crystal, space group, functional, Os 5d PDOS at EF (states/eV/Os atom), Al 3p PDOS at EF (states/eV/Al atom)
Os2Al3, #139, r²SCAN, 0.44, 0.15